- Ba4SbTe2Br(100) (I4/mmm), t_film = 3.4 Å: HISS CBM depth below vacuum 1.98 eV
- Zn12Ag3Ti (P4/mmm): SG4 N(E) within ~0.4 eV of E_F 0.295 states/eV per atom